## Fe4Co3Pd (Im-3m), shear strain of +1.2% between the [001] and [110] directions
DFT (LDA) results
calculated band-gap energy: 0.00 eV